BaClF5(001) slab (P21/m) by DFT (r2SCAN) => ionization potential 8.84 eV
Ca2CdO3(001) slab (I4/mmm) by r²SCAN+rVV10 => ionization potential 4.11 eV
anti-Ruddlesden–Popper Ba4As2O (I4/mmm), (001) surface by r²SCAN+rVV10 => ionization potential 2.78 eV
Zn2SiO4(110) slab (I-42d) by DFT (PBEsol) => ionization potential 7.72 eV
Be4Ga2Ge3SiN10(10-2) slab (P21) by DFT (r2SCAN) => ionization potential 6.18 eV
PdTiO4(100) slab (I-4m2) by DFT (r2SCAN) => ionization potential 6.84 eV
MgB4(210) slab (Pnma) by DFT (r2SCAN) => ionization potential 4.32 eV
Mg3HgO4 (Pmn21), (010) surface by DFT (r2SCAN) => ionization potential 6.09 eV
ZnIn2As2Te(010) slab (Cc) by DFT (r2SCAN) => ionization potential 5.19 eV
LiGaSiSe4(100) slab (I222) by DFT (r2SCAN) => ionization potential 6.25 eV
CdZnS2 (Pmc21), (110) surface by DFT (r2SCAN) => ionization potential 6.17 eV
BaLaNbVO6(11-20) slab (R-3) by DFT (r2SCAN) => ionization potential 3.35 eV